{"formula": "one adsorbed Sn atom on an Re(0001) substrate", "xc": "r2SCAN+rVV10", "d_min(adatom–Re) at the saddle point of the lowest-energy hopping path [Å]": 2.75, "h_TS of the easiest hop (zero at the clean surface's outermost atom) [Å]": 2.30, "Bader charge at the saddle point of the lowest-barrier hop [e]": 0.28, "unsigned Hirshfeld spin moment of the adatom in the transition state for the easiest hop [μ_B]": 0.00}